DFT results

formula  space group  functional  remark  N(E) within ~0.2 eV of EF [states/eV per atom]  ⟨vF⟩ [10⁵ m/s]
LaHg2Cd  #225  BLYP  doubtful  0.543  7.060